DFT results

Compound  Space group  Theory  Remark  Top optical phonon [cm-1]
In₇NP₆  R3m, No. 160  SevenNet-l3i5 (machine-learned potential)  without LO-TO splitting  464